DFT results

RPBE run on Zr5Al2C3 (C2/m), B substituting for C (site 1 of 2), 1 in 9 (remark: doubtful: it includes the strain energy of another functional's geometry) finished: substitution energy = 1.20 eV
MACE-MPA-0 (machine-learned potential) run on BaPbTiSnO6 (Pm) finished: highest zone-center phonon frequency of the computed cell = 657.2 cm-1, E_mix (ref. BaPbTi2O6 and BaPbSn2O6, both Pmm2) = 3.453 meV atom⁻¹